Y2NP (space group R-3m), -0.8% uniaxial strain along [1-100]; PET-OMAD-S (machine-learned potential); strain energy per atom 0.577 meV/atom; uniaxial stress σ (positive in tension) -1.262 GPa
K2GeBr6 (space group P4/mnc); DFT-r2SCAN; m_e* 0.48 m_0